{"formula": "Y3Ag3Ge2Si", "sg": "P-62m", "xc": "DFT (r2SCAN)", "electrons per atom (filled shells, Y 4d)": 2.1, "band centre from the Fermi level (filled shells, Y 4d) [eV]": -2.62, "electrons per atom (filled shells, Ag 4d)": 9.7, "band centre from the Fermi level (filled shells, Ag 4d) [eV]": -5.36, "electrons per atom (filled shells, Ge 4s)": 1.4, "band centre from the Fermi level (filled shells, Ge 4s) [eV]": -8.90}
{"formula": "intermetallic Sc4Ir2Ga", "sg": "R-3m, #166", "xc": "DFT (r2SCAN)", "colour CIELAB (L*)": 72, "colour CIELAB (a*)": 0.00, "colour CIELAB (b*)": 6, "colour CIELAB (C*)": 6}
{"formula": "Ca3N2 (calcium nitride)", "sg": "C2/m, #12", "xc": "DFT (r2SCAN)", "electrons per atom (filled shells, N 2p)": 4.9, "band centre from the valence band top (filled shells, N 2p) [eV]": -0.86}
{"formula": "intermetallic Mo2Rh9Zn", "sg": "P4/mmm, #123", "xc": "DFT (r2SCAN)", "plasma frequency [eV]": 4.91, "rms Fermi velocity [×10⁵ m/s]": 4.31, "resistivity times mean free path [×10⁻¹⁶ Ω m²]": 9.45, "lowest plasma frequency [eV]": 3.82, "highest plasma frequency [eV]": 5.37, "resistivity times mean free path along best axis [×10⁻¹⁶ Ω m²]": 7.85}
{"formula": "Rh4PdPt2", "sg": "R-3m", "xc": "DFT (r2SCAN)", "calculated band gap [eV]": 0.0}
{"formula": "Ba6Y2Ga4O15 (barium yttrium gallium oxide)", "sg": "P2/c, #13", "xc": "r2SCAN shifted to the HSE06 gap", "onset of direct absorption at 1 per μm [eV]": 5.39, "calculated onset above band gap [eV]": 0.06, "onset of direct absorption at 10 per μm [eV]": 6.36, "direct absorption at 589 nm [per μm]": 0.00, "efficiency of an ideal solar cell 0.5 μm thick by direct absorption [%]": 0.0}
{"formula": "intermetallic ZrTaRu2", "sg": "Fm-3m, #225", "xc": "DFT (r2SCAN)", "net moment [μB/atom]": 0.1}
{"formula": "CuBa2O2F2", "sg": "I4/mmm, #139", "xc": "DFT (r2SCAN)", "energy of formation [eV/atom]": -2.8}
{"formula": "Y6Si2PSe3", "sg": "C2/m, #12", "xc": "DFT (r2SCAN)", "states at the Fermi level [per eV per atom]": 0.18}
{"formula": "intermetallic LaAgAu", "sg": "Pmma, #51", "xc": "DFT (r2SCAN)", "bulk modulus [GPa]": 69}
{"formula": "Rb2Gd2Te3S", "sg": "P3m1", "case": "155Gd Mössbauer spectrum", "xc": "r2SCAN+rVV10", "mean isomer shift against a source in SmPd3 [mm/s]": 0.54}
{"formula": "Ni2MnV3(PO4)6", "sg": "P1", "xc": "r2SCAN+U", "effective density of valence states at 300 K [per cm³]": 5.5e+20, "distance to the next valence band of its spin [eV]": 0.11, "distance to the valence top of the other spin [eV]": 1.69}